First-principles data

Compound	Space group	Method	Remark	Result	experimental value
Ga2In2B4As5P3	P1, No. 1	MACE-MPA-0+D3(BJ) (machine-learned potential)	-	longitudinal speed of sound in a polycrystal 4.990 km/s; transverse speed of sound in a polycrystal 2.560 km/s; elastic Debye temperature 326.4 K	-
NiPd2Co6	C2/m, No. 12	PET-OMat-S (machine-learned potential)	-	volume 11.9 Å³ per atom	-
Mn3AuN	Pm-3m	r2SCAN+rVV10	not the ground state	density of states within about 0.4 eV of the Fermi level 0.257 states/eV per atom; spin polarisation near the Fermi level -13.06 %; largest spin moment on one atom 3.437 μB	-
chalcopyrite cadmium silicon phosphide	-	HSE06 hybrid DFT	-	formation energy -0.27 eV per atom	formation enthalpy = -108.8 kJ/mol